Calculated properties

monoclinic KNH2 (space group P21/m, no. 11) | r²SCAN+rVV10 | stacking period per layer in the parent crystal 6.07 Å | shortest interlayer contact 2.25 Å
tetragonal CuAl3As2Se2 (space group P-4m2, no. 115), substitutional O on the As site (O_As), optimal growth conditions for forming the defect | r²SCAN with HSE06 band edges | formation energy with the Fermi level at midgap 3.15 eV
GaP, S migration by the vacancy mechanism, zinc-blende, on P's site, paired with a vacancy of P, charge +2 | RPA+ on r²SCAN's orbitals (remark: The guest and the vacancy have formal charges of one sign, so they may repel, and be kept together only by the definition; this method missed its lab check) | migration energy for three-dimensional diffusion 2.63 eV
mcbirneyite (Cu3V2O8), (001) face, top layer O, then O and Cu, from the bulk band edges | DFT-HSE06 | ionization energy 7.75 eV
orthorhombic Mn2CoIn (space group Imm2, no. 44), (011) face, top layer half a layer of Mn, then Mn and Co | DFT-r2SCAN | WF 3.72 eV
SrMgO2 (space group Pnma), (101) surface, ending in Mg over O | DFT-r2SCAN | outward displacement of the outermost Mg atoms relative to the slab centre -0.19 Å
ZnSnSbP (space group I-42d, no. 122), random alloy | r²SCAN+rVV10 | E_f -0.13 eV per atom
tetragonal Ta5Nb4Fe (space group P4/mmm, no. 123), (001) face, top layer Nb, then Ta, Nb and Ta | DFT-r2SCAN | WF 3.73 eV
tetragonal Ca3BN3 (space group P4/mmm, no. 123), substitutional Fe on the Ca site (Fe_Ca), position 1a, x/a = 0, y/b = 0, z/c = 0 | r²SCAN with HSE06 band edges | (+1/0) thermodynamic transition level above the valence band edge 0.81 eV | (+1/0) thermodynamic transition level below the conduction band edge 0.52 eV
orthorhombic C12H12CdO6 (space group C2221, no. 20), (011) face, top layer H, then HO, from the bulk band edges | DFT-HSE06 | electron affinity 2.88 eV
monoclinic Na2Th(PO4)2 (space group C2/c, no. 15), neutral vacant Na site (Vac_Na), at (0.11, 0.19, 0.46), Wyckoff 8f, μ_Na at the Na-rich limit | DFT-r2SCAN | unrelaxed formation energy E_f 5.67 eV | change in net magnetic moment 1 μ_B
cubic BAs (space group F-43m, no. 216), Cl interstitial migration, zinc-blende, +1 charge state | DFT-HSE06 | migration barrier in all three dimensions 1.72 eV
inverse spinel Zn2SnO4 (space group Imma), interstitial Zn | DFT-HSE06 (remark: further charges may be stable) | (+2/+1) thermodynamic transition level above the valence band edge 2.71 eV | (+2/+1) thermodynamic transition level below the conduction band edge 0.11 eV | (+1/0) thermodynamic transition level above the valence band edge 2.79 eV | (+1/0) thermodynamic transition level below the conduction band edge 0.03 eV
BaSrMgSbP (space group Cmc21), (130) surface, ending in Sr over Mg, from the bulk band edges | DFT-HSE06 | ionization energy 3.16 eV
alpha-SrAl2O4, neutral vacant Al site (Vac_Al), 2a position, fractional coordinates 0.2, 0.32, 0.32, aluminum-rich environment | DFT-r2SCAN | unrelaxed formation energy E_f 13.84 eV | change in net magnetic moment 1 μ_B
orthorhombic Y3Mg2Au3In (space group Amm2, no. 38), (010) face, top layer half a layer of Mg, then YAuIn | DFT-r2SCAN | WF 3.72 eV